DFT results

[DFT (r2SCAN)] rhombohedral Sc3InO6 (scandium indium oxide) (R3): median energy of the optical transitions = 8.359 eV